Calculated properties

When intermetallic MgNi2Zn3 (space group P6/mmm) is calculated with r2SCAN, the electronic DOS in a window of about ±0.2 eV centered on the Fermi energy is 0.399 states/eV per atom. We ran BLYP+SOC on intermetallic Ti3MoGa2 (space group P4/mmm) and found that its electronic DOS in a window of about ±0.2 eV centered on the Fermi energy is 0.581 states/eV per atom. We ran PBEsol on intermetallic Nb3Ti2Mo (space group Amm2) (using the Nb3W2Mo cell parameters) and found that its electronic DOS in a window of about ±0.2 eV centered on the Fermi energy is 1.578 states/eV per atom, its intraband plasma frequency ωp (isotropic average) is 5.428 eV and its ρ × λ (directional average) is 5.812 10⁻¹⁶ Ω m². We ran r²SCAN+rVV10 on manganese diboride (MnB2) (space group P63/mmc) (using the WB2 cell parameters) and found that its net magnetic moment μ is 0.93 μ_B/atom. Experimentally, unstrained MnB2 (P6/mmm) has a saturation moment per atom of 0.19 μB (per Mn atom, corrected for Mn3B4 impurity). When mercury cadmium telluride (HgCdTe2) (space group Cm) is calculated with r2SCAN, the Te-site bond length averaged over the 4 nearest neighbours is 2.843 Å. We ran r2SCAN on Ti3C2N (space group Immm) and found that its cell volume per atom is 9.9 Å³/atom. We ran r2SCAN on aluminum gallium nitride (Al4GaN5) (space group Immm) (ε_biax = -2.4% in the (001) plane) and found that its wavenumber of the lowest-lying optical phonon at the Brillouin zone centre (negative if imaginary) is 179.4 cm⁻¹, its average high-frequency dielectric constant is 5.027 and its direction-averaged n(0) is 2.242. We ran HSE06 on intermetallic PtRhCu10 (space group C2/m) and found that its E_form is -0.06 eV/atom. When intermetallic Fe3CoNi2 (space group Pmmm) is calculated with PET-OMat-S (machine-learned potential), the E_form is -0.02 eV/atom. We ran AM05 on intermetallic V3Al (space group P4/mmm) (ε_biax = -2.4% in the (100) plane) (remark: without LO-TO splitting) and found that its top zone-centre optical mode is 353 cm⁻¹. We ran PBEsol+SOC on niobium rhodium bismuth antimonide (Nb2Rh2BiSb) (space group P-4m2) and found that its electronic DOS in a window of about ±0.4 eV centered on the Fermi energy is 1.152 states/eV per atom and its highest spin moment of any atom is 0.000 μ_B. When IrZn6 (space group Fm-3m) is calculated with HSE06, the electronic DOS in a window of about ±0.2 eV centered on the Fermi energy is 0.218 states/eV per atom. When VRu2Si (space group Fm-3m) (at 2.5 GPa) is calculated with HSE06 (remark: not the ground state), the wavenumber of the lowest-lying optical phonon at the Brillouin zone centre (negative if imaginary) is 246.6 cm⁻¹. When intermetallic WNi3 (space group P63/mmc) (using the WIr3 cell parameters) is calculated with PBEsol (remark: doubtful), the electronic DOS in a window of about ±0.2 eV centered on the Fermi energy is 0.958 states/eV per atom. When PbCrF6 (space group R-3) is calculated with SevenNet-0 (machine-learned potential) (remark: doubtful: it relaxed to a cell whose proportions differ from the given one's by over 8%), the elastic stiffness coefficient c44 is 17.80 GPa, the ν_VRH is 0.005, the polycrystalline longitudinal sound velocity is 2.304 km s⁻¹, the polycrystalline shear wave velocity is 1.626 km s⁻¹ and the elastic Debye temperature θD is 200.4 K. When weberite-type La3TaO7 (+0.5% [100] uniaxial strain) is calculated with N12, the E(ε) − E(0) is 0.173 meV/atom and the tension-positive uniaxial stress is 0.881 GPa. When barium silver nitride (Ba2AgN) (space group R3m) is calculated with PBEsol, the cell volume per atom is 27.8 Å³/atom. We ran PET-MAD-S 1.6 (machine-learned potential) on chalcopyrite InGaSb2 and found that its elastic Debye temperature θD is 219.3 K. We ran HSE06 on tantalum molybdenum boride (TaMoB2) (space group C2) and found that its cell volume per atom is 10.7 Å³/atom. When intermetallic Rh2Al2Sn (space group P-3m1) is calculated with HSE06, the elastic stiffness coefficient c33 is 263.8 GPa, the elastic stiffness coefficient c44 is 53.54 GPa, the ν_VRH is 0.319, the polycrystalline longitudinal sound velocity is 5.728 km s⁻¹, the polycrystalline shear wave velocity is 2.955 km s⁻¹ and the elastic Debye temperature θD is 386.2 K. When bismuth telluride (Bi2Te5) (space group C2/m) is calculated with rVV10, the E_form is -0.03 eV/atom. When CdHg3Se3Te (space group R3m) is calculated with HSE12+SOC (remark: doubtful: the gap is so narrow that the bands may be inverted), the CBM effective mass is 0.03 m₀. We ran HSE06 on intermetallic Ba4MgIn (space group P4/mmm) (remark: without LO-TO splitting) and found that its top zone-centre optical mode is 161 cm⁻¹. We ran r2SCAN on In4GeS3 (space group I4/mmm) (-1% [100] uniaxial strain) and found that its unit-cell edge length c is 11.23 Å, its density is 5.916 g/cm3, its mean nearest-neighbor separation is 2.780 Å, its minimum first-shell coordination distance d_min of Ge is 2.775 Å, its maximum distance from Ge to its first-shell neighbors is 2.821 Å and its mean strain normal to the load axis is 0.297 %. We ran PET-OMAD-S (machine-learned potential) on potassium indium oxide (KInO2) (space group P63/mmc) (remark: without LO-TO splitting) and found that its top zone-centre optical mode is 491 cm⁻¹. We ran HSE06 on sodium gadolinium selenide (NaGdSe2) (space group R-3m) (ε_biax = -1.6% in the (0001) plane) and found that its cell volume per atom is 25.8 Å³/atom. We ran HSE06 on La3SbBi2 (space group P-3m1) and found that its wavenumber of the lowest-lying optical phonon at the Brillouin zone centre (negative if imaginary) is 62.33 cm⁻¹. When magnesium gallium tin nitride (MgGa2SnN4) (space group I-42m) is calculated with HSE06, the cell volume per atom is 12.5 Å³/atom. When strontium mercury magnesium phosphide (Sr3Hg2Mg2P4) (space group P-3m1) is calculated with PBEsol, the bulk modulus is 54 GPa. We ran PBEsol on zirconium ruthenium silicide (Zr2RuSi2) (space group Immm) (+0.5% [001] uniaxial strain) (remark: without LO-TO splitting) and found that its top zone-centre optical mode is 447 cm⁻¹. When Cd4SnSiO8 (space group I-4) (using the Zn4SnSiO8 cell parameters) is calculated with r²SCAN+D3(BJ)-ATM (remark: doubtful), the average high-frequency dielectric constant is 4.042 and the direction-averaged n(0) is 2.010. We ran r2SCAN on HfNb3PdIn (space group P1) (remark: doubtful: the cell and its end members may not have kept one structure) and found that its formation energy referenced to the Cmmm phases of Nb4PdIn and Hf4PdIn is 41.50 meV/atom.